With WC, we obtain for Au (space group Im-3m) (remark: doubtful) a mean density of states in a window of roughly ±0.2 eV centred on E_F of 0.282 states/eV per atom. With r2SCAN, we obtain for trigonal InB₂Sb₃ (space group P3m1) (at 1.5 GPa) (remark: doubtful) a mean density of states in a window of roughly ±0.2 eV centred on E_F of 0.318 states/eV per atom. Calculations on tetragonal PbCaRu₂O₆ (space group I4̄2m) (-2% uniaxial strain along [100]) with PBE yield a mean density of states in a window of roughly ±0.2 eV centred on E_F of 0.535 states/eV per atom, a spin polarization around the Fermi energy of -40.45 %, a largest single-site spin moment (m_max) of 0.941 μ_B, a total energy per atom referenced to zero strain of 2.232 meV/atom and a stress along the uniaxial loading direction (positive for tension) of -2.996 GPa. Calculations on orthorhombic Sn₄PbSi₃ (space group Pmm2) (on the lattice of Sn4GeSi3) with PW91 yield a mean density of states in a window of roughly ±0.2 eV centred on E_F of 0.095 states/eV per atom. Calculations on hexagonal NbWS₄ (space group P6̄m2) (+4.5% biaxial strain in the (0001) plane) with vdW-DF2 yield a mean density of states in a window of roughly ±0.2 eV centred on E_F of 0.603 states/eV per atom, a total energy per atom referenced to zero strain of 53.57 meV/atom and a mean in-plane stress (negative in compression) of 8.444 GPa. With r²SCAN+rVV10, we obtain for trigonal AlBNP (space group P3m1) (on the lattice of GaBNP) a mean density of states in a window of roughly ±0.2 eV centred on E_F of 0.132 states/eV per atom. With PBE, we obtain for rhombohedral SbB₃P₄ (space group R3m) (at 3 GPa) a mean density of states in a window of roughly ±0.2 eV centred on E_F of 0.128 states/eV per atom. With optB88-vdW, we obtain for orthorhombic Cu₆GaPb (space group Pmm2) a mean density of states in a window of roughly ±0.2 eV centred on E_F of 0.293 states/eV per atom. Calculations on CsCl-type LiAu (space group Pm-3m) with AM05 yield a mean density of states in a window of roughly ±0.2 eV centred on E_F of 0.248 states/eV per atom. With rev-vdW-DF2, we obtain for GeBiGaTe4 (space group R3m) (-1% biaxial strain in the (0001) plane) a mean density of states in a window of roughly ±0.2 eV centred on E_F of 0.305 states/eV per atom, a total energy per atom referenced to zero strain of 1.252 meV/atom and a mean in-plane stress (negative in compression) of -0.621 GPa. With RPBE, we obtain for MnFePd6 (space group P4/mmm) a mean density of states in a window of roughly ±0.2 eV centred on E_F of 0.687 states/eV per atom, a spin polarization around the Fermi energy of -21.34 % and a largest single-site spin moment (m_max) of 4.023 μ_B. Calculations on Ti2IrRuSi4 (space group Pm) with PBEsol yield a mean density of states in a window of roughly ±0.2 eV centred on E_F of 0.607 states/eV per atom. With r2SCAN, we obtain for Ni2PAs (space group P-6m2) (+1% biaxial strain in the (0001) plane) a mean density of states in a window of roughly ±0.2 eV centred on E_F of 0.438 states/eV per atom. Calculations on monoclinic Ta₄Ru₂N₃ (space group C2/m) (+1.5% biaxial strain in the (001) plane, other dimensions held) with PBEsol yield a mean density of states in a window of roughly ±0.2 eV centred on E_F of 0.597 states/eV per atom, a total energy per atom referenced to zero strain of 10.83 meV/atom and a mean in-plane stress (negative in compression) of 9.210 GPa. Calculations on Si2CGe (space group Cm) (+1.2% shear strain between [010] and [001]) with GFN1-xTB (tight binding) yield a mean density of states in a window of roughly ±0.2 eV centred on E_F of 0.051 states/eV per atom, a total energy per atom referenced to zero strain of 0.509 meV/atom and a shear stress of 0.835 GPa. With PBE, we obtain for rhombohedral TiHfCN (space group R3m) (+2.4% uniaxial strain along [0001]) a mean density of states in a window of roughly ±0.2 eV centred on E_F of 0.316 states/eV per atom, an average v_F of 6.309 10⁵ m/s, a total energy per atom referenced to zero strain of 8.135 meV/atom and a stress along the uniaxial loading direction (positive for tension) of 10.08 GPa. Calculations on trigonal InGaAsBi (space group P3m1) (on the lattice of InGaAsSb) with PBE (remark: doubtful) yield a mean density of states in a window of roughly ±0.2 eV centred on E_F of 0.202 states/eV per atom. Calculations on cubic CdSe (space group Fm3̄m) (+3.6% uniaxial strain along [111]) with PBE (remark: doubtful) yield a mean density of states in a window of roughly ±0.2 eV centred on E_F of 0.184 states/eV per atom. Calculations on FeSe (space group P4/nmm) with PBE (remark: doubtful) yield a mean density of states in a window of roughly ±0.2 eV centred on E_F of 0.756 states/eV per atom and an average v_F of 2.494 10⁵ m/s. Calculations on Ag3Zn3CdSn (space group Pmm2) with rev-vdW-DF2 (remark: doubtful: the k-mesh, or the interpolation on it, may be too coarse) yield a mean density of states in a window of roughly ±0.2 eV centred on E_F of 0.306 states/eV per atom. Calculations on a freestanding sheet of WMoSe₆ with PBEsol yield a mean density of states in a window of roughly ±0.2 eV centred on E_F of 0.385 states/eV per atom. With PBEsol, we obtain for Eu2STe (space group P4/mmm) (+2% uniaxial strain along [001], other dimensions held) (remark: doubtful) a mean density of states in a window of roughly ±0.2 eV centred on E_F of 0.051 states/eV per atom and a spin polarization around the Fermi energy of 98.89 %. Calculations on trigonal ZrSi₃C₂Ge₂ (space group P3m1) with LDA yield a mean density of states in a window of roughly ±0.2 eV centred on E_F of 0.309 states/eV per atom. Calculations on Ga4As3Bi (space group Pmm2) (-0.75% biaxial strain in the (001) plane) with PBE+D3(BJ) yield a mean density of states in a window of roughly ±0.2 eV centred on E_F of 0.017 states/eV per atom. With PBEsol, we obtain for AuGaOS (space group P3m1) a mean density of states in a window of roughly ±0.2 eV centred on E_F of 0.481 states/eV per atom and an average v_F of 2.463 10⁵ m/s. With LAK, we obtain for hexagonal VMoN₂ (space group P6₃/mmc) (+0.8% biaxial strain in the (0001) plane) a mean density of states in a window of roughly ±0.2 eV centred on E_F of 0.284 states/eV per atom. Calculations on trigonal SiSn (space group P3m1) (+3% biaxial strain in the (0001) plane) with PBEsol yield a mean density of states in a window of roughly ±0.2 eV centred on E_F of 0.134 states/eV per atom. With PBEsol, we obtain for tetragonal Mg₂PdZn (space group P4/mmm) (-2% uniaxial strain along [110]) a mean density of states in a window of roughly ±0.2 eV centred on E_F of 0.313 states/eV per atom and a stress along the uniaxial loading direction (positive for tension) of -2.252 GPa. Calculations on hexagonal W₂Mo₃N₅ (space group P6̄m2) (+1.6% biaxial strain in the (0001) plane) with WC (remark: doubtful) yield a mean density of states in a window of roughly ±0.2 eV centred on E_F of 0.589 states/eV per atom. Calculations on tetragonal Sr₂CuO₂I₂ (space group I4/mmm) (-0.8% uniaxial strain along [110]) with LDA (remark: doubtful) yield a mean density of states in a window of roughly ±0.2 eV centred on E_F of 0.194 states/eV per atom. Calculations on trigonal Pb₃SiC₂ (space group P3m1) with PBEsol yield a mean density of states in a window of roughly ±0.2 eV centred on E_F of 0.310 states/eV per atom. Calculations on cubic Cs₂NaCoF₆ (space group Fm3̄m) (-0.5% uniaxial strain along [111]) with PBEsol (remark: doubtful: the average over energy may be far from the value at the Fermi level itself, and can even change the other way) yield a mean density of states in a window of roughly ±0.2 eV centred on E_F of 0.751 states/eV per atom.